DFT results

When a shorted capacitor of wurtzite AlN (0001) between Al-ended NiAl(001) electrodes (8 cation planes thick, CsCl-type NiAl strained to fit the film, abrupt single-domain model, at the interface that the polarization points toward) is calculated with r2SCAN+rVV10 (remark: not checked against measurements; the electrode is strained by up to 6.0%), the contact density N/A for Al(film)–Al(electrode) pairs is 12.0 per nm², the shortest interatomic distance between aluminum in the film and aluminum in the electrode is 2.68 angstrom and the average length of contacts between film Al and electrode Al atoms is 2.76 angstrom.